triclinic Zn$_8$SSe$_7$ (No. 1) was studied in r2SCAN, where its unit-cell parameter a equals 6.885 Å, its b lattice parameter equals 7.644 Å and its lattice parameter c equals 7.644 Å.